According to HSE, O vacancy with added F near the amorphous La<sub>2</sub>O<sub>3</sub>/amorphous SiO<sub>2</sub> interface (depth in a-SiO<sub>2</sub> = 0.3 Å, relative to interface 1) (remark: one site in one model; the glass itself may hold the carrier; includes a wider rearrangement of the stack; its depth differs with its charge; this method missed its lab check) has a transition level above valence band of amorphous La2O3 (+1/-1) of 3.72 eV.
According to TASK, H interstitial near the amorphous La<sub>2</sub>O<sub>3</sub>/amorphous HfO<sub>2</sub> interface (site in a-La<sub>2</sub>O<sub>3</sub> at 6.3 Å from interface no. 2, bound to 1 O in the +1 state and to 4 La in the -1 state) (remark: one site in one model; a metastable level in HSE06; the H stays a proton, with its electrons on the stack's own atoms; its depth differs with its charge; the same calculation in HSE06 missed its lab check) has a transition level above valence band of amorphous La2O3 (0/-1) of 0.96 eV.